Computed values

[r²SCAN] zinc blende AlN with Sc on 33.3% of the cation sites, stress-free, one quasi-random Al32Sc16N48 cell (remark: not checked against measurements): energy relative to the wurtzite phase = 49.1 meV per formula unit
[DFT-LDA] planar-constrained hexagonal h-ZnO with 8.33% of the cations replaced by Be, cell and ions relaxed to zero stress, single Zn44Be4O48 SQS cell (remark: not checked against measurements): energy relative to the wurtzite phase = 155.4 meV per formula unit
[r²SCAN] zinc blende Al0.67Sc0.33N doped with 2.08% Lu on the cation sites, cell and ions relaxed to zero stress, single Al31Sc16LuN48 SQS cell (remark: not checked against measurements): energy relative to the wurtzite phase = 108.6 meV per formula unit
[GGA-PBEsol] rock salt AlN with Sc on 25% of the cation sites, stress-free, one quasi-random Al36Sc12N48 cell (remark: the same calculation in r2SCAN+rVV10 missed its lab check): energy relative to the wurtzite phase = 84.3 meV per formula unit
[GGA-PBEsol] rock salt Zn0.67Mg0.33O with Ga on 12.5% of the cation sites and compensating vacancies on 6.25% of the cation sites, stress-free, one quasi-random Zn23Mg16Ga6O48 cell (remark: the same calculation in r2SCAN+rVV10 missed its lab check): energy relative to the wurtzite phase = -4.7 meV per formula unit
[HSE06 on r2SCAN+rVV10 geometries] planar-constrained hexagonal h-Al0.75Sc0.25N with 4.17% of the cations replaced by La, cell and ions relaxed to zero stress, single Al34Sc12La2N48 SQS cell (remark: not checked against measurements): energy relative to the wurtzite phase = 169.1 meV per formula unit
[r²SCAN] h-GaN (layers fixed flat) with 33.3% Sc on the cation sublattice in fully substituted c-axis columns, Ga32Sc16N48 periodic cell, no epitaxial constraint, relaxed lattice (remark: not checked against measurements): energy relative to the wurtzite phase = 223.7 meV per formula unit
[HSE06 on r2SCAN+rVV10 geometries] layered hexagonal (held flat) Al0.75Sc0.25N with Be on 4.17% of the cation sites and O on 4.17% of the anion sites, stress-free, one quasi-random Al34Sc12Be2N46O2 cell (remark: not checked against measurements): energy relative to the wurtzite phase = 121.5 meV per formula unit
[HSE06 on r2SCAN+rVV10 geometries] lithium and zirconium co-doped zinc blende GaN, 2.08 at.% Li and 4.17 at.% Zr on the cation sublattice, cell and ions relaxed to zero stress, single Ga45Zr2LiN48 SQS cell (remark: not checked against measurements): energy relative to the wurtzite phase = 30.5 meV per formula unit
[DFT-LDA] zinc blende Al0.83Sc0.17N with La on 4.17% of the cation sites, stress-free, one quasi-random Al38Sc8La2N48 cell (remark: not checked against measurements): energy relative to the wurtzite phase = 74.4 meV per formula unit
[GGA-PBEsol] vacancy-compensated Sc-doped zinc-blende ZnO (Sc on 4.17% and vacancies on 2.08% of cation sites), cell and ions relaxed to zero stress, single Zn45Sc2O48 SQS cell (remark: not checked against measurements): energy relative to the wurtzite phase = 16.1 meV per formula unit
[HSE06 on r2SCAN+rVV10 geometries] zinc blende Al0.75Sc0.25N doped with 2.08% B on the cation sites, cell and ions relaxed to zero stress, single Al35Sc12BN48 SQS cell (remark: not checked against measurements): energy relative to the wurtzite phase = 100.8 meV per formula unit
[r2SCAN+rVV10] zincblende Al0.67Sc0.33N with 4.17% of the cations replaced by Mg and 4.17% of the anions by O, cell and ions relaxed to zero stress, single Al30Sc16Mg2N46O2 SQS cell (remark: not checked against measurements): energy relative to the wurtzite phase = 113.3 meV per formula unit
[HSE06 on r2SCAN+rVV10 geometries] GaN in the NaCl (B1) structure containing 50% yttrium on the metal sites, cell and ions relaxed to zero stress, single Ga24Y24N48 SQS cell (remark: the same calculation in r2SCAN+rVV10 missed its lab check): energy relative to the wurtzite phase = 279.4 meV per formula unit
[DFT-LDA] layered hexagonal (held flat) AlN with Lu on 16.7% of the cation sites, stress-free, one quasi-random Al40Lu8N48 cell (remark: not checked against measurements): energy relative to the wurtzite phase = 159.4 meV per formula unit
[DFT-LDA] ZB Al0.67Sc0.33N:Ca (Ca on 6.25% of cation sites, compensating V_N on 2.08% of N sites), cell and ions relaxed to zero stress, single Al29Sc16Ca3N47 SQS cell (remark: not checked against measurements): energy relative to the wurtzite phase = 140.2 meV per formula unit
[GGA-PBEsol] rock salt Al0.75Sc0.25N with Ti on 12.5% of the cation sites and compensating vacancies on 4.17% of the cation sites, stress-free, one quasi-random Al28Sc12Ti6N48 cell (remark: the same calculation in r2SCAN+rVV10 missed its lab check): energy relative to the wurtzite phase = -31.5 meV per formula unit
[r2SCAN+rVV10] (Sr, Ti) co-doped layered hexagonal GaN with 12.5% Sr and 12.5% Ti on the cation sites, layers held flat, cell and ions relaxed to zero stress, single Ga36Sr6Ti6N48 SQS cell (remark: not checked against measurements): energy relative to the wurtzite phase = 352.1 meV per formula unit
[GGA-PBEsol] rock salt GaN with Ca on 8.33% of the cation sites and Ge on 8.33% of the cation sites, stress-free, one quasi-random Ga40Ca4Ge4N48 cell (remark: the same calculation in r2SCAN+rVV10 missed its lab check): energy relative to the wurtzite phase = 661.5 meV per formula unit
[HSE06 on r2SCAN+rVV10 geometries] layered hexagonal GaN, held flat, with Si substituted on 6.25% of cation sites and 2.08% of cation sites left vacant for charge compensation, cell and ions relaxed to zero stress, single Ga44Si3N48 SQS cell (remark: not checked against measurements): energy relative to the wurtzite phase = 460.3 meV per formula unit
[r2SCAN+rVV10] (Zn, W) co-doped layered hexagonal AlN with 6.25% Zn and 2.08% W on the cation sites, layers held flat, cell and ions relaxed to zero stress, single Al44Zn3WN48 SQS cell (remark: not checked against measurements): energy relative to the wurtzite phase = 205.1 meV per formula unit
[r²SCAN] rock-salt AlN co-doped with 12.5 at.% Zn and 12.5 at.% Si (cation basis), cell and ions relaxed to zero stress, single Al36Zn6Si6N48 SQS cell (remark: the same calculation in r2SCAN+rVV10 missed its lab check): energy relative to the wurtzite phase = 472.1 meV per formula unit
[r2SCAN+rVV10] rock-salt AlN co-doped with 4.17 at.% Mg and 4.17 at.% Zr (cation basis), cell and ions relaxed to zero stress, single Al44Mg2Zr2N48 SQS cell (remark: this method missed its lab check): energy relative to the wurtzite phase = 272.5 meV per formula unit
[GGA-PBEsol] layered hexagonal (held flat) AlN with Sc on 33.3% of the cation sites, stress-free, one quasi-random Al32Sc16N48 cell (remark: not checked against measurements): energy relative to the wurtzite phase = 40.7 meV per formula unit